| Crystal | Symmetry | Case | Theory | Remark | ΔEf [eV per atom] | observed |
|---|---|---|---|---|---|---|
| MoSeTe | P63mc, No. 186 | - | PBE | doubtful: it includes the strain energy of another functional's geometry | -0.44 | - |
| Ge3C | P3m1 | - | revPBE+D3(BJ) | doubtful: it includes the strain energy of another functional's geometry | 0.55 | - |
| Zn3HgMg2O6 | C2, No. 5 | - | PBEsol | - | -1.67 | - |
| theta-CuAl2 | I4/mcm, No. 140 | - | PBEsol | - | -0.18 | formation enthalpy -9.75 kcal/mol (298 K) |
| RuPd2NiGe2 | P4/nmm | - | SevenNet-0 (machine-learned potential) | - | -0.40 | - |
| GaIn3TeSe3 | P3m1, No. 156 | - | vdW-DF2 | doubtful: it includes the strain energy of another functional's geometry | -0.40 | - |
| SnGeSe2 | Pmc21, No. 26 | - | r²SCAN | doubtful: it includes the strain energy of another functional's geometry | -0.30 | - |
| Mg3CuCl8 | P2/m | sheet, 1 layer | LDA | doubtful: it includes the strain energy of another functional's geometry | -1.62 | - |
| Ru2LaP2 | I4/mmm, No. 139 | - | MACE-MPA-0 (machine-learned potential) | - | -1.06 | - |
| Sn2ZrHfSe8 | C2/m, No. 12 | - | PET-OMAD-S (machine-learned potential) | - | -0.79 | - |
| Sc3Mg | Imm2, No. 44 | - | MACE-MPA-0 (machine-learned potential) | - | 0.03 | - |
| chalcopyrite AlAgSe2 | I-42d, No. 122 | - | PBE | - | -0.62 | - |